Computed values

r²SCAN+U predicts that NaSrCrO4 (P21/m) has a site moments (Cr) of 0.76 μB.

r²SCAN+rVV10 predicts that ZrSe$_{5}$ (Cmcm, #63) has a field gradient Vzz (Zr) of -1.88 ×10²¹ V/m², a field gradient's asymmetry (Zr) of 0.48, a quadrupole coupling size (Zr) of 8.00 MHz and a highest NQR line (Zr) of 2.30 MHz.